## HgZnSn2Sb4 in I-4, tetragonal
PBEsol results
incompressibility: 46 GPa

## Sc2InAlN4 in P3m1, trigonal
PET-OMAD-S (machine-learned potential) results
incompressibility: 145 GPa

## NaGeO6I in P312
SevenNet-0 (machine-learned potential) results
incompressibility: 61 GPa

## WTaPd4 in P4/mmm, tetragonal
PBEsol results
incompressibility: 223 GPa